Computed values

HgCd4S5 (space group R3m) by strained cells' stresses (r²SCAN+rVV10) -> longitudinal modulus, as AMSET was given it 83 GPa
Lu4Hf3O12 (space group P-1) by r2SCAN meta-GGA -> density 9.94 g/cm³, energy above competing phases -15 meV/atom, cohesive energy 7.56 eV/atom
ScNb2C3 (space group P-3m1) by r2SCAN meta-GGA -> volume 12 Å³ per atom
mullite-type Bi2Ga4O9 by r2SCAN meta-GGA -> formation energy -1.8 eV per atom
wurtzite MgTe by HSE06+D3 -> magnetic moment 0.0 μB per atom
γ-MgH2 (space group Pbcn) by r²SCAN+rVV10 -> shear modulus 37 GPa, Young's modulus 89 GPa
Dy2Ni2In (space group P4/mbm) by r²SCAN+rVV10 (remark: 4f moments left out) -> magnetic moment 0.0 μB per atom
YMoN3 (space group C2/c) by HSE06 hybrid DFT -> least vertical distance from the electrons' band to the next, near its edge, in HSE06, up to 5 eV 0.00 eV
Cu2BeSiTe4 (space group I-4) by HSEsol -> calculated band gap 1.4 eV
pyrite-type SnO2 by r²SCAN+rVV10 -> shear modulus 119 GPa, Young's modulus 305 GPa; vs measured: SnO2 (P42/mnm): shear modulus 98 GPa (polycrystal, 293 K), Young's modulus 233 GPa
Y2Mn5Co12 (space group R3m) by r2SCAN meta-GGA -> magnetic moment 1.9 μB per atom
Nb2Te2Se (space group C2/m) by r2SCAN meta-GGA -> density 7.30 g/cm³, energy above competing phases 30 meV/atom, cohesive energy 4.68 eV/atom, states at Fermi level 0.32 per eV per atom
AgCdAlTe3 (space group Cc) by r²SCANh (remark: without LO-TO splitting) -> highest zone-center phonon 334 cm⁻¹
La5Pd5Cu2 (space group C2/m) by r2SCAN meta-GGA -> width of the hyperbolic range of photon energy 0.00 eV, chroma C* 7, lightness L* 74, redness a* 4, yellowness b* 5, least plasma energy over polarisations 2.24 eV
Hf3Al2(111) slab (space group P42/mnm) by r2SCAN meta-GGA -> surface energy 2.0 J/m²
Sr3MgSi8(21-31) slab (space group R32) by r2SCAN meta-GGA -> surface energy 0.7 J/m²